Simulation summary

Compound	Space group	System	Theory	Remark	Result
CsCu2VTe4 (cesium copper vanadium telluride)	C2	temperature: 600, bands: hse06, carriers: holes, doping: 19	AMSET without the carriers' screening of phonons (r2SCAN's bands fitted to HSE06's, with spin-orbit coupling)	-	AMSET hole drift mobility at T = 600 K 12 cm²/Vs; AMSET hole mobility along the second-best axis at 600 K 13 cm²/Vs; fraction of hole scattering due to polar phonons in the pure crystal at 600 K 98 %; hole POP scattering rate at 600 K (undoped crystal) 142.4 per ps; μh (p = 10¹⁹ cm⁻³, 600 K, AMSET) 10 cm²/Vs; AMSET-predicted p-type electrical conductivity at a carrier density of 10¹⁹ cm⁻³ and T = 600 K 16 S/cm
Li2NiHfO4 (lithium nickel hafnium oxide)	P2/c	-	r2SCAN+U	-	shear modulus G 78 GPa; elastic modulus (E) 194 GPa
LaAc3Al4O12 (lanthanum actinium aluminum oxide)	Im-3m	temperature: 300, grain: 20	HSE06	-	component of the lattice thermal conductivity tensor along c at room temperature (DFT-HSE06, BTE) 11.00 W/(m·K)
La3Mg2Nb3O14	P1	-	r2SCAN with the gap of HSE06, with independent particles	-	film k at 193 nm 1.19; n (film, λ = 193 nm) 2.43
NaCa2C6S2	R3m	-	PBEsol	-	cell volume per atom 15.2 Å^3/atom
Hf3S4	Pnnm	-	Boltzmann transport at a constant relaxation time (r2SCAN's bands fitted to HSE06's, with spin-orbit coupling)	-	Nv*K* for holes (p = 10²⁰ cm⁻³, T = 300 K) 2.4
TeSeO4	P42/m	-	HSE06	-	theoretical energy gap 4.82 eV
Au3InO6 (gold indium oxide)	C2/m	temperature: 300	Boltzmann equation in PBEsol	-	average lattice thermal conductivity at room temperature from the Boltzmann transport equation (PBEsol) 6.83 W/(m·K); smallest eigenvalue of κ_lat (PBEsol, phonon BTE, T = 300 K) 1.88 W/(m·K); ratio of κph in the most conductive direction to that in the least conductive (300 K, Boltzmann equation, PBEsol) 4.96; average phonon linewidth-to-frequency ratio at room temperature from the Boltzmann transport equation with PBEsol 2.35 %; κC/(κP + κC) at room temperature (PBEsol phonon BTE) 3.61 %
Li2AgAu intermetallic	Fm-3m	-	PBEsol	-	crystal density 9.07 g/cc; decomposition energy ΔEd (compound minus competing phases) -7 meV atom⁻¹; density of states at the Fermi energy 0.28 per eV per atom
Mo4ReSi3 (molybdenum rhenium silicide)	I4/mcm	-	r2SCAN	-	crystal density 9.63 g/cc; decomposition energy ΔEd (compound minus competing phases) 18 meV atom⁻¹; cohesive energy 5.87 eV/atom; density of states at the Fermi energy 0.71 per eV per atom
Al5O3N3	Pmm2	-	r2SCAN	-	crystal density 3.01 g/cc; decomposition energy ΔEd (compound minus competing phases) 117 meV atom⁻¹; cohesive energy 5.99 eV/atom
HfO2 (hafnium oxide)	Pbca	-	r2SCAN	-	magnetization M 0.00 μ_B/atom
Tl2In2Ga2Te9	P-4	-	HSE06	-	theoretical energy gap 1.38 eV
Cu4Re6Te3S8	R-3c	-	r2SCAN	-	cell volume per atom 22.4 Å^3/atom
Cd2AsP	P21/c	temperature: 900, bands: hse06, carriers: electrons, doping: 19	strained cells' stresses (r2SCAN+rVV10)	-	longitudinal elastic constant cl (input to AMSET) 105 GPa
InAgP4S6	P3	-	HSE06	-	theoretical energy gap 2.28 eV
Zr3MoC4 (zirconium molybdenum carbide)	R-3m	-	r2SCAN	-	enthalpy of formation -0.73 eV/atom
Gd2CuMnO6	P21/m	-	r2SCAN+U	without LO-TO splitting	highest Γ-point phonon frequency 668 cm^-1
Al2SrGeO6	P21/c	-	r2SCAN	-	cell volume per atom 11.5 Å^3/atom
half-Heusler NiTiSb(111) slab	-	-	r2SCAN+rVV10	-	E_surf 1.40 J/m2
Mn3TaO8 (manganese tantalum oxide)	Cmmm	-	HSE06	-	theoretical direct gap Eg^dir 1.87 eV; crystal density 6.48 g/cc; decomposition energy ΔEd (compound minus competing phases) 23 meV atom⁻¹
BeCr3SiB4(110) slab	Imm2	NSP calculation	PBEsol	-	E_surf 2.40 J/m2
RbPd2Te3 (rubidium palladium telluride)	R-3m	-	r2SCAN+rVV10	-	crystal density 6.18 g/cc; decomposition energy ΔEd (compound minus competing phases) 9 meV atom⁻¹; cohesive energy 3.48 eV/atom
MgZrN2 (magnesium zirconium nitride)	R-3m	-	r2SCAN	-	bulk modulus B 190 GPa